Simulation summary

Calculations on the (110) face of SrCuMnSe3 (Cmcm, orthorhombic) (3.7 Å slab) with DFT-PBEsol yield an ionization potential (IP) of 4.70 eV.
Calculations on In3AlAs2Sb2 (Pmm2, orthorhombic) with LC-ωPBE+SOC yield a calculated max. energy gap near EF of 4.833 eV and a calculated highest occupied to lowest unoccupied eigenvalue gap of 4.833 eV.
Calculations on a Fe_Ni center in Ti3Ni2Si4 (C2/m, monoclinic) (1 in every 8 substituted) with DFT (LDA) (remark: doubtful: it includes the strain energy of another functional's geometry) yield a ΔE_sub of 0.40 eV.
Calculations on a neutral Hf_Ge center (site 1 of 2) in HfSnGe2O8 (Imm2, orthorhombic) (36-atom host supercell) with DFT-r2SCAN yield a mean outward relaxation of the nearest neighbours around the defect of 0.121 Å and a maximum host-atom displacement Δr_max of 0.176 Å.
With DFT-r2SCAN, we obtain for the (110) face of Y5PtTe4 (I4/mmm, tetragonal) (8.9 Å slab) an average nearest-neighbour interatomic distance of 2.885 Å, a slab thickness d between the centres of the outermost atoms of 6.574 Å and a separation of the closest pair of atoms of 2.665 Å.
With r2SCAN+SOC, we obtain for ScPd2Cu (I4/mmm) a heat of formation of -0.70 eV per atom.
With DFT-r2SCAN, we obtain for a neutral Al_Mn center (site 2 of 2) in Mn4CuAl5 (P4/mmm, tetragonal) (40-site supercell, all Δμ = 0 relative to the elemental phases) a ΔEf of 0.58 eV.
Calculations on a Mo_Mn center (next to 1 Fe, 1 Mn, 8 Ni and 2 Pt) in Mn2Fe3Pt3Ni8 (Pm, monoclinic) (1 in every 4 substituted) with SOGGA (remark: doubtful: it includes the strain energy of another functional's geometry) yield a ΔE_sub of 0.06 eV.
With DSH, we obtain for a Nb_Cr center in RbGaCr2O8 (C2/m, monoclinic) (1 in every 6 substituted) a calculated highest occupied to lowest unoccupied eigenvalue gap of 4.795 eV, a net μ_spin per cell of 1 μB and a maximum site-projected spin moment of 0.855 μB.
Calculations on the (100) face of Mg2Pd2In3 (C2/m, monoclinic) (9.1 Å slab) with MS1 yield a DOS near EF (about ±0.2 eV) of 0.372 states/eV per atom.
Calculations on a sheet of TiS2I2 (P-1) (2 layers) with HSE06+D3 yield a calculated minimum direct band gap of 1.838 eV.
Calculations on the (100) face of BeHgZn3Te5 (Imm2, orthorhombic) (8.5 Å slab) with DFT-PBEsol yield an ionization potential (IP) of 4.95 eV.
With GAM, we obtain for the (110) face of Mg4ScZn5 (P4/mmm, tetragonal) (9.2 Å slab) a work function of 3.65 eV.
With DFT-PBEsol, we obtain for a Se_P center in CuPS (Pnma, orthorhombic) (1 in every 8 substituted) a ΔE_sub of 1.02 eV.
Calculations on Mg3Zr4 (P63/m) with DFT-HSE06 yield a DOS near EF (about ±0.4 eV) of 0.635 states/eV per atom.
With DFT-HSE06, we obtain for a neutral Fe vacancy (site 2 of 3) in MnFe5Co6 (Immm) (24-atom cell) a DOS near EF (about ±0.4 eV) of 0.222 states/eV per atom, a spin polarization P close to the Fermi level of 4.87 %, a net μ_spin per cell of 55.92 μB and a maximum site-projected spin moment of 3.700 μB.